S-decorated Σ7 (21-30)[0001] STGB of HCP Ru, substitutional solute on the Ru site, 1.64 atoms nm⁻² by PBEsol + Landauer transport (remark: the same calculation in r2SCAN missed its lab check on pure metals' clean boundaries; may not be converged) -> solute-induced increase in specific grain boundary resistance 0.13 fΩ m², RA 0.710 fΩ m², R̄ 50.9 %, area-normalised Landauer conductance, G/A 0.7168 ×10¹⁵ S/m²
single copper solute atom on a substitutional site 1.5 Å below the (100) surface of tungsten by rev-vdW-DF2 (remark: this method missed its lab check on pure metals) -> substitutional energy of Cu at the W site (μ_Cu and μ_W from the pure solids) 1.41 eV, segregation energy relative to the equivalent site 4.6 Å below the surface (negative if this site is favored) -0.24 eV
reaction Cu(acac)2* → Cu(CH3C(O)CHC(CH2)O)(acac)* + H* on Al-terminated θ-CuAl2(001) precovered with 2.7 C2H5 per nm², 1.83 nm² cell, acac: acetylacetonate by r2SCAN+rVV10//rev-vdW-DF2 (remark: the same calculation in rev-vdW-DF2 missed its lab check on clean surfaces' barriers; the surface itself rearranges) -> ETS − E(gas-phase reactant) -3.80 eV, change in apparent activation energy relative to the clean surface, both measured from the gas phase -0.44 eV
H interstitial in amorphous In-Ga-O (In:Ga = 1:2), averaged over sites by HSE06 (relaxed in HSE06) (remark: a learned potential made the glass; probably too shallow; leaves out levels buried in the valence band, so may be too shallow) -> occupied KS level of H measured from the conduction-band minimum, q = -1 -2.45 eV